Computed values

r2SCAN predicts that Pd3Pt3Al2 (Pmmm) has an EFG tensor eigenvalue Vzz for Al of 0.16 ×10²¹ V/m², an EFG asymmetry parameter η at the Al site of 0.86, an Al quadrupolar coupling constant CQ (absolute value) of 0.584 MHz and a highest Al NQR frequency of 0.158 MHz.

r²SCAN+U gives FeIn(AsO4)2 (I-4m2) an EFG tensor eigenvalue Vzz for Fe of 0.54 ×10²¹ V/m², an EFG asymmetry parameter η at the Fe site of 0.02, an EFG tensor eigenvalue Vzz for In of 4.73 ×10²¹ V/m², an EFG asymmetry parameter η at the In site of 0.00, an In quadrupolar coupling constant CQ (absolute value) of 88.4 MHz and a highest In NQR frequency of 14.7 MHz.